{"formula": "Zr2SeS", "sg": "Imma", "xc": "vdW-DF3-opt1", "remark": "doubtful", "excess enthalpy over a mechanical mixture of P4/nmm ZrS and P4/nmm ZrSe [meV atom⁻¹]": 22.77}